DFT results

crystal & space group & functional & average QTAIM charge of Ta [e] & average QTAIM charge of W [e] & average QTAIM charge of Ir [e] \\
\hline
Ta5W4Ir & #123 & r²SCAN & 0.87 & -0.69 & -1.57 \\